Calculated properties

formula  case  functional  remark  isotropic hyperfine constant A_iso of ¹¹⁵In [MHz]  ¹¹⁵In hyperfine interaction along the principal axis of weakest coupling [MHz]  ¹¹⁵In hyperfine interaction along the principal axis of second-strongest coupling [MHz]  ¹¹⁵In hyperfine interaction along the principal axis of strongest coupling [MHz]
In-Ga-O in the amorphous phase (In:Ga at. ratio 1:2)  In atom (neighbours O at 2.09, 2.11, 2.17 and 2.19 Å; H at 2.03 Å; nearest metal Ga at 2.90 Å; 1.8 Å from the defect) at an O vacancy holding one H (charge 0; as H on metal; the missing O was bonded to 2 In and 1 Ga; nearest metals In at 1.8 Å, Ga at 1.9 Å, In at 2.4 Å, Ga at 3.2 Å and Ga at 3.3 Å)  HSE06 on r2SCAN geometries  not checked against measurements; a learned potential made the glass; it may ionize in a larger cell; this method's Ga and In couplings were 30 to 70% too small in two measured radicals; the isotropic part lacks core polarization; this form is never the stable one in HSE06  640  599  604  715
In-Ga-O in the amorphous phase (In:Ga at. ratio 1:1)  In atom (neighbours O at 2.01, 2.06, 2.09, 2.27 and 2.54 Å; nearest metal Ga at 3.30 Å; 3.92 Å from the defect) at an O vacancy holding one H (charge 0; as H on metal; the missing O was bonded to 1 In and 2 Ga; nearest metals In at 1.6 Å, Ga at 2.0 Å, Ga at 2.7 Å, Ga at 3.5 Å and In at 3.7 Å)  HSE06 on r2SCAN geometries  not checked against measurements; a learned potential made the glass; this method's Ga and In couplings were 30 to 70% too small in two measured radicals; the isotropic part lacks core polarization; this form is never the stable one in HSE06  55.1  53.0  53.1  59.2
amorphous InGaZnO4 quenched at 3 K/ps  In atom (neighbours O at 2.07, 2.11, 2.12, 2.16 and 2.19 Å; nearest metal Zn at 2.97 Å; 4.34 Å from the defect) at an O vacancy (charge +1; the missing O was bonded to 1 In, 1 Ga and 2 Zn; nearest metals Ga at 1.6 Å, In at 2.1 Å, Zn at 2.5 Å, Zn at 2.5 Å and Zn at 3.7 Å)  r2SCAN  not checked against measurements; a learned potential made the glass; this method's Ga and In couplings were 30 to 70% too small in two measured radicals; the isotropic part lacks core polarization; this form is never the stable one in HSE06  104  101  102  110
amorphous In-Zn oxide (In:Zn = 2:1)  In atom (neighbours O at 2.05, 2.12, 2.18, 2.29, 2.31 and 2.54 Å; nearest metal In at 3.23 Å; 4.47 Å from the defect) at an O vacancy (charge +1; the missing O was bonded to 4 In; nearest metals In at 1.7 Å, In at 2.4 Å, In at 2.5 Å, In at 2.8 Å and Zn at 3.6 Å)  HSE06 on r2SCAN geometries  not checked against measurements; a learned potential made the glass; it may ionize in a larger cell; this method's Ga and In couplings were 30 to 70% too small in two measured radicals; the isotropic part lacks core polarization; this form is never the stable one in HSE06  61.2  59.8  60.2  63.7
amorphous multicomponent oxide with In, Ga and Zn cations in a mole ratio of 1:2:1  In atom (neighbours O at 2.13, 2.19, 2.28, 2.43 and 2.61 Å; nearest metal Ga at 2.98 Å; 2.55 Å from the defect) with the most spin in its sphere at an O vacancy holding one H (charge 0; as H on metal; the missing O was bonded to 3 In and 1 Ga; nearest metals Ga at 2.2 Å, In at 2.4 Å, In at 2.5 Å, In at 2.6 Å and Zn at 3.1 Å)  LAK on r2SCAN geometries  not checked against measurements; a learned potential made the glass; it may ionize in a larger cell; the isotropic part lacks core polarization; this form is never the stable one in HSE06  7480  7414  7429  7597
amorphous multicomponent oxide with In, Ga and Zn cations in a mole ratio of 2:3:1  In atom (neighbours O at 2.07, 2.09, 2.14, 2.15 and 2.46 Å; nearest metal In at 3.27 Å; 4.1 Å from the defect) at an O vacancy holding one H (charge 0; as H on metal; the missing O was bonded to 2 Ga and 1 Zn; nearest metals Zn at 2.1 Å, In at 2.1 Å, In at 2.5 Å, Ga at 3.2 Å and Ga at 3.6 Å)  LAK on r2SCAN geometries  not checked against measurements; a learned potential made the glass; the isotropic part lacks core polarization; this form is never the stable one in HSE06  69.8  69.3  69.5  70.7
amorphous multicomponent oxide with In, Ga and Zn cations in a mole ratio of 4:1:1  In atom (neighbours O at 2.06, 2.08, 2.12, 2.27 and 2.50 Å; nearest metal In at 3.19 Å; 2.26 Å from the defect) at an O vacancy (charge +1; the missing O was bonded to 3 In and 1 Zn; nearest metals In at 2.0 Å, In at 2.3 Å, Zn at 2.4 Å, In at 2.4 Å and Zn at 3.2 Å)  HSE06 on r2SCAN geometries  not checked against measurements; a learned potential made the glass; it may ionize in a larger cell; this method's Ga and In couplings were 30 to 70% too small in two measured radicals; the isotropic part lacks core polarization; this form is never the stable one in HSE06  402  390  392  423
amorphous In-Zn oxide (In:Zn = 1:1)  In atom (neighbours O at 2.14, 2.22, 2.23, 2.24, 2.26 and 2.29 Å; nearest metal Zn at 2.91 Å; 4.82 Å from the defect) at an O vacancy (charge +1; the missing O was bonded to 1 In and 2 Zn; nearest metals Zn at 1.7 Å, Zn at 1.9 Å, In at 2.4 Å, In at 3.4 Å and Zn at 3.6 Å)  LAK on r2SCAN geometries  not checked against measurements; a learned potential made the glass; it may ionize in a larger cell; the isotropic part lacks core polarization; this form is never the stable one in HSE06  87.0  87.0  87.0  89.0
amorphous multicomponent oxide with In, Ga and Zn cations in a mole ratio of 3:2:1  In atom (neighbours O at 2.08, 2.14, 2.16, 2.16 and 2.25 Å; nearest metal Zn at 3.07 Å; 4.17 Å from the defect) at an O vacancy holding one H (charge 0; as H on metal; the missing O was bonded to 1 In, 1 Ga and 1 Zn; nearest metals Zn at 1.9 Å, Ga at 1.9 Å, In at 2.2 Å, Ga at 3.3 Å and Ga at 3.8 Å)  LAK on r2SCAN geometries  not checked against measurements; a learned potential made the glass; the isotropic part lacks core polarization; this form is never the stable one in HSE06  112  108  109  119
amorphous multicomponent oxide with In, Ga and Zn cations in a mole ratio of 1:4:1  In atom (neighbours O at 2.06, 2.12, 2.16, 2.18 and 2.24 Å; nearest metal Zn at 2.92 Å; 4.49 Å from the defect) at interstitial H (charge 0; as a hydroxyl; nearest metals Ga at 2.1 Å, Ga at 2.4 Å, Zn at 2.4 Å, Ga at 2.6 Å and Ga at 3.3 Å)  HSE06 on r2SCAN geometries  not checked against measurements; a learned potential made the glass; it may ionize in a larger cell; this method's Ga and In couplings were 30 to 70% too small in two measured radicals; the isotropic part lacks core polarization; this form is never the stable one in HSE06  34.6  34.3  34.7  34.9
amorphous multicomponent oxide with In, Ga and Zn cations in a mole ratio of 2:1:3  In atom (neighbours O at 2.03, 2.10, 2.30 and 2.44 Å; nearest metal In at 2.99 Å; 1.72 Å from the defect) with the most spin in its sphere at an O vacancy holding one H (charge 0; as H on metal; the missing O was bonded to 2 In, 1 Ga and 1 Zn; nearest metals In at 1.7 Å, In at 1.8 Å, Ga at 2.5 Å, Zn at 2.6 Å and Zn at 3.2 Å)  LAK on r2SCAN geometries  not checked against measurements; a learned potential made the glass; the isotropic part lacks core polarization; this form is never the stable one in HSE06  2171  2068  2074  2371
amorphous In-Zn oxide (In:Zn = 5:1)  In atom (neighbours O at 2.10, 2.12, 2.15, 2.18 and 2.22 Å; nearest metal In at 3.20 Å; 3.93 Å from the defect) at an O vacancy (charge +1; the missing O was bonded to 3 In; nearest metals In at 2.1 Å, In at 2.5 Å, In at 2.6 Å, In at 3.1 Å and In at 3.3 Å)  LAK on r2SCAN geometries  not checked against measurements; a learned potential made the glass; it may ionize in a larger cell; the isotropic part lacks core polarization; this form is never the stable one in HSE06  109  108  109  111
amorphous multicomponent oxide with In, Ga and Zn cations in a mole ratio of 3:1:2  In atom (neighbours O at 2.14, 2.15, 2.23, 2.27, 2.28 and 2.29 Å; nearest metal In at 3.16 Å; 4.65 Å from the defect) at interstitial H (charge 0; as H on metal; nearest metals In at 2.4 Å, Zn at 2.7 Å, Zn at 2.8 Å, Zn at 3.0 Å and In at 3.1 Å)  r2SCAN  a learned potential made the glass; the structure isn't a minimum in HSE06; this method's Ga and In couplings were 30 to 70% too small in two measured radicals; the isotropic part lacks core polarization; this form is never the stable one in HSE06  18.9  15.4  15.6  25.8
amorphous In2O3  In atom (neighbours O at 2.16, 2.16, 2.17 and 2.17 Å; nearest metal In at 3.14 Å; 1.96 Å from the defect) with the most spin in its sphere at an O vacancy (charge +1; the missing O was bonded to 3 In; nearest metals In at 2.0 Å, In at 2.1 Å, In at 2.5 Å, In at 3.4 Å and In at 3.7 Å)  r2SCAN  not checked against measurements; a learned potential made the glass; this method's Ga and In couplings were 30 to 70% too small in two measured radicals; the isotropic part lacks core polarization; this form is never the stable one in HSE06  1919  1853  1855  2051
In-Zn-O in the amorphous phase (In:Zn at. ratio 1:3)  In atom (neighbours O at 2.06, 2.07, 2.17, 2.27, 2.36 and 2.46 Å; nearest metal Zn at 3.17 Å; 3.31 Å from the defect) at interstitial H (charge 0; as H on metal; nearest metals Zn at 1.7 Å, Zn at 2.1 Å, Zn at 2.8 Å, Zn at 3.0 Å and Zn at 3.1 Å)  LAK on r2SCAN geometries  a learned potential made the glass; the structure isn't a minimum in HSE06; the isotropic part lacks core polarization; this form is never the stable one in HSE06  -31.0  -30.2  -30.7  -32.1
amorphous multicomponent oxide with In, Ga and Zn cations in a mole ratio of 5:1:6  In atom (neighbours O at 2.05, 2.08, 2.12, 2.25 and 2.47 Å; nearest metal Zn at 2.94 Å; 6.4 Å from the defect) at an O vacancy holding one H (charge 0; as H on metal; the missing O was bonded to 3 In and 1 Zn; nearest metals Zn at 1.9 Å, In at 2.5 Å, Zn at 2.6 Å, In at 2.6 Å and In at 2.8 Å)  r2SCAN  not checked against measurements; a learned potential made the glass; the structure isn't a minimum in HSE06; it may ionize in a larger cell; this method's Ga and In couplings were 30 to 70% too small in two measured radicals; the isotropic part lacks core polarization; this form is never the stable one in HSE06  141  140  141  143
In-Ga-O in the amorphous phase (In:Ga at. ratio 1:5)  In atom (neighbours O at 2.08, 2.09, 2.10, 2.22 and 2.38 Å; nearest metal Ga at 2.92 Å; 2.24 Å from the defect) at an O vacancy (charge +1; the missing O was bonded to 2 In and 2 Ga; nearest metals Ga at 2.1 Å, In at 2.2 Å, In at 2.2 Å, Ga at 2.6 Å and Ga at 3.1 Å)  LAK on r2SCAN geometries  not checked against measurements; a learned potential made the glass; the isotropic part lacks core polarization; this form is never the stable one in HSE06  1223  1172  1177  1319
amorphous In-Ga-Zn oxide (In:Ga:Zn = 2:1:1)  In atom (neighbours O at 2.03, 2.17, 2.18, 2.18 and 2.20 Å; nearest metal Zn at 2.77 Å; 2.17 Å from the defect) at an O vacancy (charge +1; the missing O was bonded to 1 In, 1 Ga and 1 Zn; nearest metals Zn at 1.7 Å, Ga at 2.0 Å, In at 2.2 Å, Ga at 2.8 Å and Zn at 3.5 Å)  LAK on r2SCAN geometries  not checked against measurements; a learned potential made the glass; it may ionize in a larger cell; the isotropic part lacks core polarization; this form is never the stable one in HSE06  425  381  384  512
amorphous multicomponent oxide with In, Ga and Zn cations in a mole ratio of 1:1:2  In atom (neighbours O at 2.05, 2.11, 2.15 and 2.17 Å; nearest metal Ga at 3.38 Å; 2.2 Å from the defect) at an O vacancy (charge +1; the missing O was bonded to 2 In and 1 Ga; nearest metals Ga at 1.8 Å, In at 2.2 Å, In at 2.2 Å, Ga at 3.3 Å and Ga at 3.5 Å)  r2SCAN  not checked against measurements; a learned potential made the glass; it may ionize in a larger cell; this method's Ga and In couplings were 30 to 70% too small in two measured radicals; the isotropic part lacks core polarization; this form is never the stable one in HSE06  461  455  457  472